## ordered AgIn0.5Ga0.5O2 (space group P2/m, No. 10)
DFT-HSE06 results
theoretical Eg (direct): 1.79 eV
bandgap calculated with spin–orbit coupling (SOC): 1.68 eV
ρ: 7.20 g/cm³
energy above the convex hull of competing phases: 28 meV per atom